Calculated properties

At the r2SCAN level, monoclinic Ti4Os5Ge [P21/m] (face: (3 0 -1)) shows a (30−1) surface energy (lowest-energy termination) of 1.93 J m-2 and a WF of the (30−1) termination with the lowest surface energy of 4.92 eV.